Computed values

Task: estimate the r²SCAN result for Na$_{3}$In$_{2}$ (space group #213).
Answer: G-modulus 10 GPa and Young's modulus E 26 GPa

Task: estimate the r²SCAN result for Nb3Ge (space group P42/n) (no spin).
Answer: enthalpy of formation -0.38 eV per atom